Calculated properties

ferrite (iron) by DFT (PBEsol) -> net magnetization 2.13 μB per atom; vs experimental value: saturation moment per atom 2.22 μB (bulk)
FeCoB2 in P21/m, +1% uniaxial strain along [100] by DFT (LDA) -> net magnetization 0.27 μB per atom
AgCu2NiF7 in P-1 by PBE+U -> net magnetization 0.09 μB per atom
HfV2O6 in C222, under biaxial strain of -2% in the (100) plane by DFT (PBE) -> net magnetization 0.22 μB per atom